First-principles data

formula	space group	functional	remark	energy of mixing from Sr2AlTaO6 and Pb2AlTaO6 in the Fm-3m structure [meV/atom]
cubic SrPbAlTaO₆	F-43m	PBEsol	doubtful: the cell and its end members may not have kept one structure	-0.741